First-principles data

Formula; Symmetry; System; Functional; E_surf [J/m2]
YCuS2; Pnma; (100) surface; r2SCAN+rVV10; 0.8